HSE06 ΔSCF on r²SCAN+rVV10 geometries gives a surface Si atom (bonded to 3 O, and to O of the adsorbate; 1.4 Å below the adsorbate-free surface's top heavy atom) beside reacted atomic O (turned into HO2 (with OH from the slab, on Si)) on (101) face of alpha-cristobalite SiO2 carrying 4.9 hydroxyls per square nanometre as single silanols (coverage 0.61 × 10¹⁴ cm⁻²) (remark: its lab check passed, but had no case like this; other products may be lower) a core-level Si 2p3/2 binding energy (from the vacuum level of the adsorbate-free surface, calibrated to one measured line) of 108.72 eV and a core-level Si 2p3/2 binding-energy shift (relative to the substrate's own line) of 0.03 eV.
PBEsol gives a Ta adatom on Pt(111) (remark: the same calculation in r2SCAN+rVV10 missed its lab check on metal adatoms) an adsorption energy from the free atom (negative if bound) of -8.718 eV.
rev-vdW-DF2//r²SCAN+rVV10 gives the reaction O-H* + AsH3 → O-AsH2* + H2 on amorphous HfO2 film surface with an areal OH density of 6.7/nm² (supercell area of 1.19 nm²) (remark: r2SCAN+rVV10 missed its lab check on barriers; a lower path may exist; one patch of a glass that a learned potential made) an activation barrier (from the adsorbed state) of 2.22 eV and a transition-state energy (relative to the separated reactants) of 1.80 eV.
B3LYP-D4/C-PCM with no outer waters gives Cr(H3SiO4)(H2O)5²⁺ (aq) (octahedral, quartet, ligand bound by 1 O, protonated at O ×3; ligand, in any protonation state: silicate) a O-H bond length of the most positive H of 0.973 Å, a zero-point energy of 461.3 kJ/mol and a coordination number of Cr of 6.
DD-r²SCAN predicts that Ni at the Ga position (Ni_Ga) in gallium mononitride (total magnetic moment 3 μB for q = 0 and 2 μB for q = -1) (remark: from an extrapolated curve; such barriers missed their lab check, and real ones can be far lower) has a classical capture barrier from the configuration-coordinate curves (electron capture at charge 0) of 0.76 eV.
HSE06 predicts that interstitial H in amorphous In-Ga-Zn oxide (In:Ga:Zn = 1:3:2) (168-atom sample no. 6, Fermi level at the conduction band minimum, against ½H2) (remark: a learned potential made the glass; the activation energy is too high, to judge by measurements) has a lowest formation energy plus long-range migration barrier (charge +1) of 0.71 eV.
transition-state theory on optB88-vdW//r²SCAN+rVV10 gives the reaction Mo(cht)(CO)3 → Mo(cht)(CO)2* + CO* (Mo(cht)(CO)3 = tricarbonyl(cycloheptatriene)molybdenum) at a full inhibitor layer of trimethoxy(propyl)silane (bound by Si(nPr)(OMe)3 → SiC5H13O2* + CH2O* + ½ H2; 2.0 per nm²), less one molecule per cell, on bare (110) face of molybdenum (10 Pa gas pressure, 1.54 nm² cell) (remark: not checked against measurements; a spectator ligand has slipped on or left its metal; a structure isn't fully relaxed; an unconfirmed saddle; the inhibitors move aside, over an unknown barrier; with estimated vibrations) a log10 of the net rate per site in s⁻¹, ignoring competing reactions (150 °C) of 4.2, a log10 of the net rate per site in s⁻¹, ignoring competing reactions (250 °C) of 4.1 and a log10 of the net rate per site in s⁻¹, ignoring competing reactions (350 °C) of 4.1.
DD-RSH-CAM gives interstitial W in Si2ON2 [Cmc21] (remark: a lower state may be missing; a charge may not be stable; a further charge may be stable; the carriers may be the host's own; this method missed its lab check) a highest stable charge of 4 e.
scalar-relativistic r²SCAN predicts that a pair of neutral N and Mo atoms in vacuum (lowest electronic state found, classical scattering, repulsive part of the potential, N projectile on a stationary Mo target, lab-frame energy) (remark: not checked against measurements) has a nuclear stopping cross section (at 115 eV) of 62.1 eV Å², a nuclear stopping cross section (at 344 eV) of 116 eV Å², a nuclear stopping cross section (at 1146 eV) of 189 eV Å² and a nuclear stopping cross section (at 3438 eV) of 251 eV Å².
optB88-vdW//r²SCAN+rVV10 gives Mo(CO)6 adsorbed on a full inhibitor layer of 1,2,4-triazole (bound by triazole → C2H3N3*; 2.7 per nm²), less one molecule per cell, on bare (110) face of tungsten (supercell area of 1.48 nm²) (remark: not checked against measurements) a molecular adsorption energy (negative if bound) of -4.31 eV.
PBE0-D3(BJ)//ωB97X-D3(BJ) predicts that the reaction Sn(O2CH)(g) → Sn(g) + O2CH(g) (remark: not checked against measurements; an atom's spin-orbit lowering may be too small) has a bond dissociation energy at 0 K of 3.98 eV.
ωB97M-V//ωB97X-D3(BJ) predicts that the reactant complex (RC) for the insertion reaction IrCl(CO)3 + SiCl2 → Ir(SiCl3)(CO)3 in the gas phase (multiplicity: singlet) (remark: not checked against measurements) has an enthalpy at 298 K relative to the separated reactants of -87.8 kJ/mol.